First-principles data

α-Al₂O₃, Be_{Al} | DD-RSH-CAM (remark: this charge state isn't settled) | Δr(Be) from the lattice site, q = +1: 0.82 Å